a-GaZnO (Ga:Zn = 1:2), O atom (bonded to 1 Ga and 3 Zn; 3.81 Å from the defect) at interstitial H (charge +1; as a hydroxyl; nearest metals Ga at 2.5 Å, Zn at 2.5 Å, Zn at 2.8 Å, Ga at 3.0 Å and Zn at 3.3 Å) by r²SCAN (remark: such values missed their lab check; a learned potential made the glass; includes a lasting rearrangement of the glass) -> ¹⁷O quadrupolar coupling constant C_Q 3.39 MHz, quadrupolar asymmetry parameter η$_Q$ 0.31
P21/c monoclinic phase of ZrO$_2$ with Ce dopants occupying 6.25% of cation sites, lattice-matched to the polar phase's (111) plane under +1% biaxial strain, own minimum-energy orientation, cation disorder from a single Zr$_{30}$Ce$_2$O$_{64}$ SQS by r²SCAN (remark: not checked against measurements) -> energy relative to the polar orthorhombic Pca2_1 film 26.8 meV per formula unit